Crystal	Space group	System	Method	Remark	Isotropic hyperfine coupling constant a_iso for ¹¹⁵In [MHz]	Axial hyperfine parameter b for indium-115 (with A∥ = a + 2b) [MHz]
bixbyite In2O3	Ia-3	substitutional aluminum impurity at the indium site, charge +1, spin 1/2, on the In site with 6 O at a mean 2.19 Å, about C2 symmetry, nucleus: In with 6 O at 2.16 to 2.33 Å, 2.33 Å from the atom with the most spin, mean of 2 alike	r2SCAN on HSE06 geometries	the isotropic part lacks core polarization	-39.0	-1.56